Simulation summary

| compound | symmetry | system | method | remark | result | lab value |
|---|---|---|---|---|---|---|
| SrLaScO$_4$(001) | Cmc2$_1$ | - | r²SCAN | may be polar | surface energy 2.54 J/m² | - |
| MgZn$_2$Te$_3$ | Cc | lithium at an interstitial site | the study of a defect in HSE06 (with r2SCAN+rVV10's lattice and size correction) | - | E$_C$ − E$_D$ (HSE06) 0.30 eV; HSE06 acceptor ionisation energy of the defect, measured from the top of the valence band 2.29 eV; deepest defect energy level above the VBM or below the CBM, whichever is closer (DFT-HSE06) 0.30 eV | - |
| Hf$_3$SiO$_8$ | I$\bar{4}$2m | element: O | r²SCAN | - | energy to create one oxygen vacancy on a crystal facet 5.79 eV | - |
| MnGaGe | P4/nmm | - | r²SCAN | - | maximum on-site magnetic moment 3.42 μB; magnetization 0.00 T; magnitude of the spin polarization at the Fermi level 0.00 %; energy gain of the FM state over the most stable alternative spin configuration -18 meV per magnetic atom | ordered moment = 1.66 μB (Cu2Sb type, for Mn, M(I) site), saturation magnetisation = 0.417 T (293 K) |
| In4AsTe3 | I4/mmm | - | r²SCAN | - | formation enthalpy -0.32 eV atom⁻¹ | - |
| Cd3Pt(H2PO3)8·4H2O | P1 | - | r2SCAN+rVV10 | the magnetic order is undecided | maximum on-site magnetic moment 1.32 μB; magnetization 0.04 T; energy gain of the FM state over the most stable alternative spin configuration 0.0 meV per magnetic atom | - |
| Zr$_4$NiP | I422 | - | r²SCAN | - | formation enthalpy -0.75 eV atom⁻¹ | - |
| Ti$_3$InN(100) | Pm$\bar{3}$m | - | r²SCAN | on the Ti2N side of (100), with the saddle 2.09 eV below the gas | E$_a$(N$_2$(g) dissociative adsorption, r2SCAN) 0.00 eV | - |
| chromium germanium carbide MAX phase | - | - | r²SCAN | - | E-modulus 192 GPa | Young's modulus = 245 GPa |
| TiCrAs(11$\bar{2}$1) | P$\bar{6}$2m | no spin | r²SCAN | - | surface energy 1.85 J/m² | - |
| PdSe (palladium(II) selenide) | P4$_2$/mbc | (101) surface plane | r²SCAN | - | surface energy 0.76 J/m² | - |
| Zn$_2$TeO$_5$ | C2/c | - | HSE | - | calculated minimum direct band gap 3.36 eV; calculated energy gap including spin-orbit interaction 3.20 eV; volumetric mass density 6.26 g/cm^3; E$_{compound}$ − E$_{competing}$ phases 22 meV/atom | - |